At the hybrid DFT (HSE06) level, a defect pair of Ge at the Al position and La at the Al position in alpha-aluminium oxide in R-3c, rhombohedral shows a metastable transition level above valence band (+1/0) of 6.14 eV, a metastable transition level below conduction band (+1/0) of 1.97 eV, a metastable transition level above valence band (0/-1) of 5.11 eV, a metastable transition level below conduction band (0/-1) of 2.99 eV, a metastable transition level above valence band (-1/-2) of 7.55 eV and a metastable transition level below conduction band (-1/-2) of 0.55 eV.